First-principles data

bare Si(100), with buckled dimers (p(2×2)) versus amorphous Si3N4 with 4.3 NH2 and 4.3 NH per nm², initial uptake of SiH4 with no inhibitor, precursor at 10 Pa by transition-state theory on optB88-vdW//r2SCAN+rVV10 (no better than guessing on published processes) (remark: r2SCAN+rVV10 missed its lab check on sticking probabilities; first steps on ideal surfaces, not a film's selectivity; one patch of a glass that a learned potential made; the limits are for a further step that takes 1 s or no time; the slab has a lower form; this approach missed its lab check on selectivity; uptake on Si3N4 may be too low) → lower-limit uptake-rate ratio of bare silicon to Si3N4 at 600 °C (log10 scale) 6.6, upper bound on log₁₀[r_uptake(bare Si)/r_uptake(Si3N4)] at T = 600 °C 7.7